At the PBEsol ΔSCF on r²SCAN+rVV10 geometries level, a surface N atom (bonded to 2 H, and to O of the adsorbate; accepting an H bond from N; 0.6 Å above the adsorbate-free surface's top heavy atom) beside reacted atomic O (turned into H2NO (with NH2 from the slab, on Si)) on (0001) surface of β-Si3N4 with NH2 and NH coverages of 6.0 and 6.0 nm⁻² (0.67 nm⁻² coverage) (remark: its lab check passed, but had no case like this; other products may be lower; less sure, as electrons probably drifted into a level that the hole pulls down) shows an EB(N 1s) (adsorbate-free surface E_vac = 0, calibrated to one experimental line) of 404.63 eV and a N 1s relative binding energy (substrate line set to zero) of 4.07 eV.